Simulation summary

A C atom (in C2H6N; bonded to 3 H and N; one of 2 alike) of the adsorbed product of the step SiMe3* → SiMe2* + Me* (earlier: SiMe3(NMe2) dissociates at its bond to NMe2) on bare Pt(111) (coverage 0.94 per nm²) was studied in r2SCAN ΔSCF on r2SCAN+rVV10 geometries (remark: not checked against measurements; the program warned about the relaxation's electronic state; the product may have lower forms), where its core-level C 1s binding-energy shift (relative to C bonded to 3 H and N in gaseous SiMe3(NMe2), after adding the adsorbate-free surface's work function) equals -0.54 eV, its initial-state contribution to ΔE$_B$(C 1s), referred to the vacuum level by adding the adsorbate-free slab's work function, relative to the C site with one N and 3 H neighbors in (CH3)3SiN(CH3)2(g) equals 2.03 eV and its final-state contribution to the C 1s core-level shift relative to C bonded to 3 H and N in gas-phase SiMe3(NMe2) (work function of the adsorbate-free surface added) equals -2.57 eV.

A C atom (bonded to 3 H and C) of intact adsorbed EtSH on hydroxylated monoclinic ($\bar{1}$11) HfO$_2$ with surface densities of 2.3 × 10¹⁴ cm⁻² terminal OH, 2.3 × 10¹⁴ cm⁻² bridging OH and 2.3 × 10¹⁴ cm⁻² H$_2$O (coverage 0.76 per nm²) was studied in PBEsol ΔSCF on r2SCAN+rVV10 geometries (remark: not checked against measurements), where its E$_b$(C 1s) − E$_b$(1s of C bonded to 3 H and C in gaseous EtSH) equals -0.86 eV.

Within r2SCAN ΔSCF on r2SCAN+rVV10 geometries, a C atom (in C14H20HfO; bonded to H, 2 C and Hf; one of 3 alike) of reacted Hf(MeCp)2Me(OMe) (rearranged) on adsorbate-free Mo(110) (coverage 0.65 per nm²) (remark: not checked against measurements; other products may be lower) is found to have a core-level C 1s binding-energy shift (relative to C bonded to H, 2 C and Hf in gaseous Hf(MeCp)2Me(OMe), a weighted mean over 8 such atoms, after adding the adsorbate-free surface's work function) of -0.57 eV, an initial-state part of the C 1s shift (relative to C bonded to H, 2 C and Hf in gaseous Hf(MeCp)2Me(OMe), a weighted mean over 8 such atoms, after adding the adsorbate-free surface's work function) of 1.44 eV and a final-state (screening) part of the C 1s shift (relative to C bonded to H, 2 C and Hf in gaseous Hf(MeCp)2Me(OMe), a weighted mean over 8 such atoms, after adding the adsorbate-free surface's work function) of -2.01 eV.

Within HSE06 ΔSCF on r2SCAN+rVV10 geometries, a C atom (in C8H21HfN2O2; bonded to 2 H, O and C; one of 2 alike) of the adsorbed product of the step O-Hf(NEtMe)3* + glycol → O-Hf(NEtMe)2(OCH2CH2OH)* + HNEtMe (earlier: Hf(NEtMe)4 binds at O-H and loses NEtMe as HNEtMe) on α-cristobalite SiO2(101) with 4.9 single silanols per nm² (coverage 0.61 per nm²) (remark: not checked against measurements; the product may have lower forms) is found to have a core-level C 1s binding-energy shift (relative to C bonded to 2 H, O and C in gaseous glycol, a mean over 2 such atoms) of -0.02 eV.